We ran PBEsol on neutral Ti on the W site in Ti2W [I4/mmm] (27-atom supercell, Ti-rich conditions) and found that its formation energy is 0.01 eV.

We ran r2SCAN on a neutral As-on-Au antisite in AuSnAs [P1] (36-atom cell, from the pure elements) and found that its formation energy is 1.19 eV.